Calculated properties

At the PBEsol ΔSCF on HSE06 geometries level, a Si atom (bonded to 1 O at 1.70 Å and 2 Si at 2.41 to 2.43 Å; 3.9 Å from the defect's centre; 0.3 Å into the Si from the interface) at an O vacancy with added H (charge +1; 1.7 Å into the amorphous HfO2 from the interface) in a stack of (001)Si/HfO₂ structure (remark: atoms' shifts narrowly missed their lab check; one small model of the interface; atoms move off their sites; the passivant doesn't stay bonded at the defect; the frozen core made Si's shifts 12% too large in test molecules) shows a core-level Si 2p binding-energy shift (relative to the same atom without the defect) of -0.54 eV, an initial-state part of the Si 2p shift (relative to the same atom without the defect) of -0.08 eV and a final-state (screening) part of the Si 2p shift (relative to the same atom without the defect) of -0.46 eV.